Simulation summary

* Na3NdSc2Te6 (C2/m), Mg on Nd's site: HSE06 (remark: 4f levels left out) transition level above valence band (0/-1) 0.02 eV, transition level below conduction band (0/-1) 1.49 eV
* zinc-blende Ge₀.₅Si₀.₅, Ta in an interstitial position: r2SCAN with HSE06 band edges emission width at 300 K (hole capture at charge 0) 0.20 eV
* IrAg2Zn3 (Cmmm): r2SCAN volume 14.8 Å³ per atom
* HfPdSb (Pnma), dilute limit of Se doping: r2SCAN (remark: it replaces Sb; with a chemical potential of -0.64 eV for the replaced atom) heat of solution from its element -0.19 eV